Calculated properties

LDA predicts that Na2MgSe2 (space group No. 72) (+2.4% strain along [001], no Poisson relaxation) has a m_e* of 0.20 m_0.
LDA predicts that marcasite FeS2 (space group No. 58) (biaxial ε_∥ = -1.5%, (001) plane) (remark: doubtful) has an orientationally averaged effective hole mass (harmonic average) of 0.754 m_0.
PBEsol gives InAl5As6 (space group No. 156) (remark: without LO-TO splitting) a top zone-centre optical mode of 379 cm⁻¹.
MACE-MPA-0 (machine-learned potential) predicts that BaTi2SnO6 (space group Fm-3m) has a formation energy per atom of -2.8 eV atom⁻¹.